Crystal; Symmetry; System; Functional; Density of electronic states g(E) within roughly 0.2 eV on either side of the Fermi level [states/eV per atom]
Ti5Sb; Cmmm; (010) surface, 19.5 Å film; HSE06; 0.814